r2SCAN with HSE06 band edges gives an oxygen vacancy (V_{O}) in orthorhombic MgO4Se (space group Cmcm) (Wyck. 8f, x/a = 0, y/b = 0.24, z/c = 0.04) (remark: further charges may be stable) an emission FWHM at 300 K for electron capture in charge state +1 of 0.72 eV. r2SCAN+rVV10 with HSE06 band edges gives a sulfur-for-phosphorus substitution (S_{P}) in triclinic AlK3P2 (space group P-1) (atomic position 2i: 0.41, 0.41, 0.96) (remark: further charges may be stable) a photoluminescence linewidth at 300 K for recombination of a valence-band hole with the defect in charge state 0 of 0.45 eV.